Calculated properties

r2SCAN run on CeCmO4 (No. 11) finished: calculated density = 9.92 g cm⁻³, decomposition energy (negative if stable) = 140 meV atom⁻¹, atomization energy per atom = 6.42 eV per atom, N(EF) = 0.49 per eV per atom
r²SCAN+rVV10 run on ErCl3 (Fddd) finished: dn_avg/dP = 54.45 10⁻³ per GPa, maximum acousto-optic figure of merit M2 for longitudinal waves = 70.33 10⁻¹⁵ s³/kg, highest value of the Brillouin figure n⁷p²/(ρv) = 399 10⁻⁹ m² s/kg
r²SCAN+U run on Mg3VO4 (No. 139) finished: bulk modulus B0 = 172 GPa
r2SCAN run on ScHf3Ni2 (No. 227) finished: total magnetic moment per atom = 0.00 μ_B/atom